Simulation summary

Within transition-state theory on ωB97M-V//r2SCAN+rVV10, the reaction Ru(cymene)(chd·H)* + H2 → RuH(cymene)* + chd·H2 on amorphous Ta2O5 with an OH density of 4.7 nm⁻² and an adsorbed O-Ru(cymene)(chd·H)* left by O-H* + Ru(cymene)(chd) (in-plane cell area 1.27 nm², pressure of the gas 10 Pa) (remark: not checked against measurements; a higher saddle may lie on the way; a lower path may exist; one patch of a glass that a learned potential made; other bonds change too; the saddle may be that of another motion; the slab has a lower form) is found to have a log10 of the net rate per site in s⁻¹, ignoring competing reactions (150 °C) of -7.7, a log10 of the net rate per site in s⁻¹, ignoring competing reactions (250 °C) of -5.6, a log10 of the net rate per site in s⁻¹, ignoring competing reactions (350 °C) of -4.1 and a log10 of the net rate per site in s⁻¹, ignoring competing reactions (450 °C) of -3.1. The reaction O-H* + MoF6 → O-MoF5* + HF on Si0.5Ge0.5(100):OH,H with OH on Si and H on Ge in each dimer, alternating sides along the row (slab cell with a surface area of 1.22 nm²) was studied in rev-vdW-DF2//r2SCAN+rVV10 (remark: r2SCAN+rVV10 missed its lab check on barriers; an electron probably moves on adsorption; one random arrangement of the alloy), where its activation barrier (from the adsorbed state) equals 0.63 eV. Within rev-vdW-DF2//r2SCAN+rVV10, the reaction Ru(tmm)(CO)3 → Ru(tmm)(CO)3* (between the inhibitors; Ru(tmm)(CO)3 = tricarbonyl(trimethylenemethane)ruthenium) at a full inhibitor layer of butyl(dimethylamino)dimethylsilane (bound by SiMe2(nBu)(NMe2) → SiC8H20N* + ½ H2; 1.9 per nm²) on clean (0001) surface of ruthenium (slab cell with a surface area of 1.57 nm²) (remark: not checked against measurements; the inhibitors move aside, over an unknown barrier) is found to have a reaction energy (from the separated reactants to the adsorbed products) of -1.57 eV. Within transition-state theory on ωB97M-V//r2SCAN+rVV10, the reaction C4H11O2Si* + H2 → C4H12O2Si + H* at a full inhibitor layer of butyltrihydroxysilane (bound by Si(nBu)(OH)3 + H* → SiC4H11O2* + H2O; 2.8 per nm²) on amorphous SiO2 with 4.1×10¹⁴ OH/cm² (in-plane cell area 1.45 nm², pressure of the gas 10 Pa) (remark: r2SCAN+rVV10 missed its lab check on layers' densities and losses; one patch of a glass that a learned potential made; the slab has a lower form) is found to have a Arrhenius activation energy of the reaction from the adsorbed state (250 °C) of 2.73 eV, a log10 of the rate constant of the reaction from the adsorbed state in s⁻¹ (250 °C) of -16.0, a log10 of the reverse rate constant in s⁻¹ (250 °C) of -4.4, a Arrhenius activation energy of desorption of the gaseous product (250 °C) of 1.28 eV, a log10 of the rate constant of desorption of the gaseous product in s⁻¹ (250 °C) of 7.1 and a log10 of the reaction probability per collision (250 °C) of -28.6. The reaction [CH3O]* + Ru(tmm)(CO)3 → [CH3O]Ru(tmm)(CO)2* + CO (Ru(tmm)(CO)3 = tricarbonyl(trimethylenemethane)ruthenium) at a full inhibitor layer of trimethoxy(phenyl)silane (bound by SiPh(OMe)3 → SiC8H11O2* + CH3O*; 1.1 per nm²) on bare TiN(100) (1.78 nm² cell, gas at 10 Pa) was studied in transition-state theory on r2SCAN+rVV10 (remark: not checked against measurements; from a constrained structure, not a true saddle; with estimated vibrations), where its log10 of the net rate per site in s⁻¹, ignoring competing reactions (150 °C) equals -14.6, its log10 of the net rate per site in s⁻¹, ignoring competing reactions (250 °C) equals -12.3 and its log10 of the net rate per site in s⁻¹, ignoring competing reactions (350 °C) equals -10.7. The reaction Ru(tmm)(CO)3 → Ru(tmm)(CO)2* + CO* (Ru(tmm)(CO)3 = tricarbonyl(trimethylenemethane)ruthenium) at a full inhibitor layer of 1-hexene (bound by BuCHCH2 → C6H11* + ½ H2; 2.7 per nm²) on clean (111) surface of copper (in-plane cell area 1.48 nm², pressure of the gas 10 Pa) was studied in transition-state theory on rev-vdW-DF2//r2SCAN+rVV10 (remark: not checked against measurements; from a constrained structure, not a true saddle; the inhibitors move aside, over an unknown barrier; the top may be a constrained point on the way into the layer; with estimated vibrations), where its Arrhenius activation energy of the reaction from the adsorbed state (250 °C) equals 1.16 eV, its log10 of the rate constant of the reaction from the adsorbed state in s⁻¹ (250 °C) equals 0.9, its log10 of the reverse rate constant in s⁻¹ (250 °C) equals 5.7 and its log10 of the forward rate per site in s⁻¹, ignoring the reverse reaction (250 °C) equals -7.4. H2 adsorbed on disordered RuO2 layer on Ru(0001), with 3.8 OH per nm² (a model of ruthenium's native oxide), carrying the product of O-H* + Mo(NMe2)4 → O-Mo(NMe2)3* + HNMe2 (slab cell with a surface area of 1.57 nm²) was studied in transition-state theory on r2SCAN+rVV10 (remark: not checked against measurements; one patch of a glass that a learned potential made; the precursor's own reaction is doubtful), where its Arrhenius activation energy of molecular desorption (250 °C) equals 0.00 eV, its log10 of the prefactor of molecular desorption in s⁻¹ (250 °C) equals 12.5, its log10 of the rate constant of molecular desorption in s⁻¹ (150 °C) equals 12.5, its log10 of the rate constant of molecular desorption in s⁻¹ (250 °C) equals 12.5, its log10 of the rate constant of molecular desorption in s⁻¹ (350 °C) equals 12.5 and its log10 of the rate constant of molecular desorption in s⁻¹ (450 °C) equals 12.5. Within transition-state theory on rev-vdW-DF2//r2SCAN+rVV10, the reaction MoCl5 → MoCl4* + Cl* at a full inhibitor layer of butanethiol (bound by BuSH → C4H9S* + ½ H2; 5.3 per nm²), less one molecule per cell, on W(110)-(2×1)-O (0.5 ML, threefold hollow sites) (in-plane cell area 1.70 nm², pressure of the gas 10 Pa) (remark: not checked against measurements; a product has no bond to the surface, and might desorb; an unconfirmed saddle; each molecule is taken to wait as the bound ion; the adsorbed precursor is ionized, so this holds only at about one per cell; the product can fall back, so it assumes a further step that takes 1 s; the reference layer relaxed to a lower form; with estimated vibrations) is found to have a log10 of the net rate per site in s⁻¹, ignoring competing reactions (250 °C) of -2.7, a log10 of the net rate per site in s⁻¹, ignoring competing reactions (400 °C) of -5.1 and a log10 of the net rate per site in s⁻¹, ignoring competing reactions (550 °C) of -6.6. The reaction [C4H9S]* + Hf(NMe2)4 → NMe2* + [C4H9S]Hf(NMe2)3 (Hf(NMe2)4 = tetrakis(dimethylamido)hafnium) at a full inhibitor layer of butanethiol (bound by BuSH → C4H9S* + H*; 4.4 per nm²), less one molecule per cell, on clean (010) surface of orthorhombic NiSi (Pnma, b < a and b < c) (in-plane cell area 1.13 nm², pressure of the gas 10 Pa) was studied in transition-state theory on optB88-vdW//r2SCAN+rVV10 (remark: not checked against measurements; from a constrained structure, not a true saddle; the reference layer relaxed to a lower form; the slab has a lower form; with estimated vibrations), where its log10 of the reaction probability per collision (250 °C) equals -25.0. Within transition-state theory on optB88-vdW//r2SCAN+rVV10 (no better than guessing on published processes), the initial uptake of B2H6 with no inhibitor on bare Si(100) in the p(2×2) buckled-dimer reconstruction relative to OH-terminated amorphous HfO2 (6.7 groups/nm²) (p_precursor = 10 Pa) (remark: r2SCAN+rVV10 missed its lab check on sticking probabilities; first steps on ideal surfaces, not a film's selectivity; one patch of a glass that a learned potential made; the limits are for a further step that takes 1 s or no time; this approach missed its lab check on selectivity; uptake on HfO2 may be too low; uptake on bare Si may be too low) is found to have a lower limit of log10 of the uptake rate on bare Si over that on HfO2 (400 °C) of 1.7, a lower limit of log10 of the uptake rate on bare Si over that on HfO2 (500 °C) of 0.0, a lower limit of log10 of the uptake rate on bare Si over that on HfO2 (600 °C) of -1.3, a upper limit of log10 of the uptake rate on bare Si over that on HfO2 (400 °C) of 4.3, a upper limit of log10 of the uptake rate on bare Si over that on HfO2 (500 °C) of 3.9 and a upper limit of log10 of the uptake rate on bare Si over that on HfO2 (600 °C) of 3.5. Bis(cyclopentadienyl)ruthenium adsorbed on amorphous HfO2 with 6.7 F per nm² (1.19 nm² cell) was studied in r2SCAN+rVV10 (remark: not checked against measurements; one patch of a glass that a learned potential made; the slab has a lower form), where its molecular adsorption energy (negative if bound) equals -1.12 eV. The reaction MoCl5 → MoCl4* + Cl* at a full inhibitor layer of butylphosphonic acid (bound by BuPO3H2 → PC4H10O3* + ½ H2; 5.2 per nm²) on bare cubic-phase TaN(100) with a distortion (slab cell with a surface area of 1.54 nm²) was studied in optB88-vdW//r2SCAN+rVV10 (remark: not checked against measurements; a structure isn't fully relaxed; from a constrained structure, not a true saddle; the ideal slab's distortion is peculiar to this cell), where its transition-state energy (relative to the separated reactants) equals 3.67 eV and its shift of the transition-state energy by the inhibitor (inhibited less uninhibited surface, each at its best site) equals 10.41 eV. Within transition-state theory on HSE06-D3(BJ)//r2SCAN+rVV10, the reaction Ru(C6H6)* + H2 → Ru(H2)* + C6H6 (with the co-reactant's H-H bond parted) on hydroxylated monoclinic ZrO2(-111), with 4.5 bridging OH per nm², carrying the product of Ru(C6H6)(chd) → Ru(C6H6)* + chd (in-plane cell area 1.33 nm², pressure of the gas 10 Pa) (remark: not checked against measurements; a lower path may exist; the adsorbed product is no minimum) is found to have a log10 of the net rate per site in s⁻¹, ignoring competing reactions (150 °C) of -9.7, a log10 of the net rate per site in s⁻¹, ignoring competing reactions (250 °C) of -6.7, a log10 of the net rate per site in s⁻¹, ignoring competing reactions (350 °C) of -4.6 and a log10 of the net rate per site in s⁻¹, ignoring competing reactions (450 °C) of -3.2. Within rev-vdW-DF2//r2SCAN+rVV10, the reaction [C8H11O2Si]* + Mo(CO)6 → [C8H11O2Si]Mo(CO)5* + CO at a full inhibitor layer of trimethoxy(phenyl)silane (bound by SiPh(OMe)3 + H* → SiC8H11O2* + CH4O; 1.8 per nm²) on amorphous Al2O3 with 7.2×10¹⁴ OH/cm² (slab cell with a surface area of 1.11 nm²) (remark: not checked against measurements; one patch of a glass that a learned potential made; the slab has a lower form) is found to have a transition-state energy (relative to the separated reactants) of 0.89 eV, an activation barrier (from the adsorbed state) of 1.34 eV, a reaction energy (from the separated reactants to the adsorbed products) of 0.43 eV and a reaction energy (from the separated reactants to the separated products) of 0.53 eV. The reaction Ta(NtBu)(NMe2)3 → Ta(NtBu)(NMe2)2* + NMe2* (Ta(NtBu)(NMe2)3 = (tert-butylimido)tris(dimethylamido)tantalum) at a full inhibitor layer of aniline (bound by aniline → C6H6N* + ½ H2; 2.6 per nm²) on bare Mo(110) (1.54 nm² cell) was studied in rev-vdW-DF2//r2SCAN+rVV10 (remark: not checked against measurements; from a constrained structure, not a true saddle), where its transition-state energy (relative to the separated reactants) equals 2.91 eV, its activation barrier (from the adsorbed state) equals 3.72 eV and its shift of the transition-state energy by the inhibitor (inhibited less uninhibited surface, each at its best site) equals 6.31 eV. Tetrakis(dimethylamido)hafnium adsorbed on a full inhibitor layer of butylphosphonic acid (bound by BuPO3H2 → PC4H10O3* + ½ H2; 4.8 per nm²) on clean (111) surface of platinum (slab cell with a surface area of 1.67 nm²) was studied in r2SCAN+rVV10, where its shortest distance from the molecule's Hf to an inhibitor's O equals 2.41 Å, its height of the precursor's Hf above the undisturbed layer's top heavy atom equals 2.3 Å and its net Bader charge of the adsorbed molecule equals 0.61 e. Within transition-state theory on optB88-vdW//r2SCAN+rVV10, the reaction O-H* + Hf(MeCp)2Me(OMe) → O-Hf(MeCp)2Me* + MeOH (Hf(MeCp)2Me(OMe) = methoxo(methyl)bis(methylcyclopentadienyl)hafnium) on (OH + H)/Si(100)-(2×1) (1 OH and 1 H per dimer, all OH on the same side of the row) (in-plane cell area 1.18 nm², pressure of the gas 10 Pa) (remark: r2SCAN+rVV10 missed its lab check on sticking probabilities) is found to have a Arrhenius activation energy of the reaction from the adsorbed state (250 °C) of 0.41 eV, a log10 of the rate constant of the reaction from the adsorbed state in s⁻¹ (250 °C) of 7.6, a log10 of the reverse rate constant in s⁻¹ (250 °C) of 6.4 and a log10 of the reaction probability per collision (250 °C) of -1.8. Within transition-state theory on optB88-vdW//r2SCAN+rVV10, the reaction Mo(cht)(CO)2* + H2 → MoH(cht)(CO)2* + H* (with that H on an atom that held the fragment) on amorphous MoO3 with 4.1 OH per nm² (a model of molybdenum's native oxide), carrying the product of Mo(cht)(CO)3 → Mo(cht)(CO)2* + CO (in-plane cell area 1.46 nm², pressure of the gas 10 Pa) (remark: not checked against measurements; a higher saddle may lie on the way; a lower path may exist; a spin crossing wasn't calculated; one patch of a glass that a learned potential made; the adsorbed and transition states count from slightly different forms of the surface; the precursor's own reaction is doubtful; the product can fall back, so it assumes a further step that takes 1 s; the reference surface relaxed to a lower form; the surface rearranged as it relaxed; with estimated vibrations) is found to have a log10 of the net rate per site in s⁻¹, ignoring competing reactions (150 °C) of -17.2, a log10 of the net rate per site in s⁻¹, ignoring competing reactions (250 °C) of -13.2, a log10 of the net rate per site in s⁻¹, ignoring competing reactions (350 °C) of -11.6 and a log10 of the net rate per site in s⁻¹, ignoring competing reactions (450 °C) of -11.4. Tetrakis(dimethylamido)hafnium adsorbed on a full inhibitor layer of pinacolborane (bound by HBpin + H* → BC6H12O2* + H2; 1.7 per nm²), less one molecule per cell, on a-Si3N4 slab terminated by NH2 (4.3 nm⁻²) and NH (4.3 nm⁻²) (slab cell with a surface area of 1.16 nm²) was studied in optB88-vdW//r2SCAN+rVV10 (remark: not checked against measurements; crowded by its periodic images; one patch of a glass that a learned potential made; the slab has a lower form), where its molecular adsorption energy (negative if bound) equals -1.46 eV. MoO2Cl2 adsorbed on a full inhibitor layer of aniline (bound by aniline → C6H6N* + H*; 3.6 per nm²) on bare CoSi2(111), ending in a Si-Co-Si trilayer (1.10 nm² cell) was studied in transition-state theory on r2SCAN+rVV10 (remark: not checked against measurements; with estimated vibrations), where its Arrhenius activation energy of molecular desorption (400 °C) equals 0.46 eV, its log10 of the prefactor of molecular desorption in s⁻¹ (400 °C) equals 16.4, its log10 of the rate constant of molecular desorption in s⁻¹ (250 °C) equals 12.0 and its log10 of the rate constant of molecular desorption in s⁻¹ (400 °C) equals 13.0. Within RPBE//r2SCAN+rVV10, the reaction MoOCl4 → MoOCl3* + Cl* on bare TiC(100) (1.21 nm² cell) (remark: r2SCAN+rVV10 missed its lab check on barriers) is found to have an activation barrier (from the adsorbed state) of 0.58 eV and a transition-state energy (relative to the separated reactants) of -1.05 eV. H2 adsorbed on a-TiO2/O-Mo(PhEt)(PhEt·H)* with 4.1 OH nm⁻², formed via O-H* + Mo(PhEt)2 → O-Mo(PhEt)(PhEt·H)* (in-plane cell area 1.46 nm², pressure of the gas 10 Pa) was studied in transition-state theory on HSE06-D3(BJ)//r2SCAN+rVV10 (remark: not checked against measurements; one patch of a glass that a learned potential made; the precursor's own reaction is doubtful), where its log10 of the equilibrium fractional coverage by the intact molecule, ignoring reactions (250 °C) equals -6.8.